Computed values

orthorhombic PtAgF4 in Fmmm, Hg_Ag defect, 1/4 substitution by GGA-PBEsol -> ΔE_sub -0.59 eV
tetragonal TiMnAl2 in P4/mmm, v_Ti× defect, 32 atoms per supercell by GGA-PBEsol -> density of electronic states g(E) within roughly 0.4 eV on either side of the Fermi level 0.768 states/eV per atom, spin polarization around the Fermi energy -15.73 %, largest single-site spin moment (m_max) 2.354 Bohr magnetons
monoclinic Zr3Co2Ga4 in C2/m, (010) face, t_film = 8.1 Å by BEEF-vdW -> density of electronic states g(E) within roughly 0.2 eV on either side of the Fermi level 0.787 states/eV per atom
Ca4AuSnN2 in Amm2, (110) surface, 5.7 Å film by LDA -> surface energy 1.15 J m⁻²
ZrWN in P4/nmm, neutral Zr vacancy, 24-atom cell, from the pure elements by SevenNet-l3i5 (machine-learned potential) -> ΔEf 2.25 eV
hexagonal Na3Sr3Sb2Bi in P-62m, (10-10) face, t_film = 14.2 Å by GGA-PBEsol -> surface energy 0.64 J m⁻²
tetragonal Mg2IrSi2 in P4/mbm, (100) face, t_film = 15.5 Å by HSE -> calculated bandgap 0.00 eV
chalcopyrite CdSnP2 in I-42d, Re substituting for Sn, 1 in 10 by B3LYP -> calculated maximum gap around the Fermi energy 1.009 eV, calculated HOMO-LUMO gap 1.009 eV, net spin magnetic moment per cell 1 Bohr magnetons, largest single-site spin moment (m_max) 0.487 Bohr magnetons; vs measured: undoped CdSnP2 (chalcopyrite, I-42d): band gap = 1.17 eV (298 K, direct)
rhombohedral In4BiSb3O8 in R-3m by HSE (remark: doubtful) -> density of electronic states g(E) within roughly 0.4 eV on either side of the Fermi level 0.138 states/eV per atom
orthorhombic ZrSnSe4 in Cmc21, sheet, number of layers: 2 by LDA -> electron affinity 4.41 eV
monoclinic Ti3Se4 in C2/m by GGA-PBEsol -> density of electronic states g(E) within roughly 0.2 eV on either side of the Fermi level 0.834 states/eV per atom
hexagonal Zr3Pt2AuAl3 in P-62m, (10-10) face, t_film = 11.8 Å by HSE12s -> density of electronic states g(E) within roughly 0.2 eV on either side of the Fermi level 0.407 states/eV per atom
monoclinic Cs2SrSn2S4 in C2/m by HISS+SOC -> calculated smallest direct gap 1.662 eV, direction-averaged hole mass mh (harmonic mean) 0.654 m0
monoclinic GeSb2Se2Te2 in Cm, As_Te defect (next to 3 Sb), 1/12 substitution by rVV10 -> ΔE_sub 0.28 eV
monoclinic Ca2ZnCdP2 in P2/m by HSE -> unit-cell parameter a 6.805 Å, lattice parameter b 4.138 Å, length of lattice vector c 9.976 Å, mass density 3.855 g/cc, mean distance to the closest neighbouring atom 2.670 Å, cell angle beta (conventional cell) 101.2 deg
orthorhombic W4Mo4Cr in Fmmm, (001) face, t_film = 13.2 Å by HSE12s (remark: doubtful: it includes the strain energy of another functional's geometry) -> surface energy 3.47 J m⁻²